* ScZr4TiSi4 (P4/m): DFT (r2SCAN) scandium 3d density of states at the Fermi energy per eV per scandium atom 0.85, zirconium 4d density of states at the Fermi energy per eV per zirconium atom 0.73, titanium 3d density of states at the Fermi energy per eV per titanium atom 0.97, silicon 3p density of states at the Fermi energy per eV per silicon atom 0.080
* TiNbP (Pnma): DFT (r2SCAN) modulus of rigidity 119 GPa, tensile modulus 296 GPa, negative ratio of transverse to axial strain 0.24, ρ_calc 6.34 g/cm3, inverse volume compressibility 192 GPa, universal anisotropy 0.23
* Cs2AgYCl6 (Fm-3m): r²SCAN+rVV10 ratio of bulk modulus to shear modulus 2.65, vl 3.56 km/s, shear wave velocity 1.78 km/s, mean acoustic wave velocity 2.00 km/s, TD 192 K, κph,min 0.41 W/(m·K)
* YZr4Rh5 (P4/mmm): DFT (r2SCAN) volume-specific absorption cross-section σ_abs/V of a small sphere in H₂O (400–700 nm) 17 μm²/μm³, volume-specific absorption cross-section σ_abs/V of a small sphere in H₂O (700–1350 nm) 6.8 μm²/μm³
* MgRuIrSb (F-43m): DFT (r2SCAN) ruthenium 4d density of states at the Fermi energy per eV per ruthenium atom 0.54, iridium 5d density of states at the Fermi energy per eV per iridium atom 0.31, antimony 5s density of states at the Fermi energy per eV per antimony atom 0.11, antimony 5p density of states at the Fermi energy per eV per antimony atom 0.068
* Rb2TlNpF8 (I-4m2): r²SCAN+U electron occupation of the 4p subshell per rubidium atom 6.0, occupied Rb 4p band center relative to the valence band maximum -7.94 eV, electron occupation of the 6s subshell per thallium atom 1.9, occupied Tl 6s band center relative to the valence band maximum -1.69 eV, electron occupation of the 6p subshell per thallium atom 0.4, occupied Tl 6p band center relative to the valence band maximum -3.13 eV
* CsFeScTe3 (P21/m): r²SCAN+rVV10 electron occupation of the 5p subshell per cesium atom 6.0, occupied Cs 5p band center relative to the valence band maximum -9.20 eV, electron occupation of the 3d subshell per iron atom 6.5, occupied Fe 3d band center relative to the valence band maximum -3.53 eV, electron occupation of the 3d subshell per scandium atom 1.7, occupied Sc 3d band center relative to the valence band maximum -2.37 eV
* Sr3Fe2VO9 (P-3m1): hybrid DFT (HSE06) calculated band gap 0.0 eV
* Sr6AgN (C2/m): r²SCAN+rVV10 normalized volume derivative of the magnetic moment, (V/M)(dM/dV) 0.04, inverse volume compressibility 18.1 GPa
* BaRe2O8·H2O (P-1): DFT (r2SCAN) E above hull 0.0 meV atom⁻¹, cohesion energy 5.34 eV atom⁻¹, ρ_calc 5.18 g/cm3, ΔEf with SOC -1.949 eV atom⁻¹
* Dion–Jacobson CsLaTa2O7: DFT (r2SCAN) Vzz at the Cs nucleus 2.17 ×10²¹ V/m², asymmetry parameter of the electric field gradient at Cs 0.00, abs(CQ) for Cs 0.180 MHz, max. NQR freq. (Cs) 0.039 MHz, Vzz at the La nucleus 3.33 ×10²¹ V/m², asymmetry parameter of the electric field gradient at La 0.00
* La2CuAu4Al3 (P-4m2): DFT (r2SCAN) mean atomic volume 21 A^3/atom
* Mg3Pd5Ag (P63/mcm): DFT (r2SCAN) unscreened Drude plasma energy 5.42 eV, plasmonic FOM (−Re ε/Im ε) at 633 nm 0.48, percentage of solar radiation absorbed by an opaque slab 33 %, VLT (10 nm film) 32 %, width of the hyperbolic frequency range 0.00 eV, mean imaginary dielectric constant ε₂ due to interband transitions at wavelengths of 800 to 2500 nm 27
* Rb2Ge3Br8 (C2/m): r²SCAN+rVV10 electron effective mass along the b axis 0.36 m_0, electron effective mass along the c axis 0.59 m_0, conduction-band effective mass along the bc-plane normal 2.2 m_0
* Ba3RhAu (P21/m): DFT (r2SCAN) bulk elastic modulus 18 GPa
* HfPtSi (F-43m): DFT (r2SCAN) electron density-of-states effective mass 2.3 m_0, Nc at 300 K 9e+19 per cm³, energy of the next conduction band above the lowest one 0.44 eV, hole effective mass 0.65 m_0, valence band DOS mass 3.3 m_0, effective valence band density of states (300 K) 1.5e+20 per cm³